We ran r2SCAN on L10 PtCd and found that its net magnetic moment is 0.0 μB per atom.
When ordered Ba0.5Ca0.5Th5P6 (P63/mmc) is calculated with r2SCAN, the net magnetic moment is 0.0 μB per atom.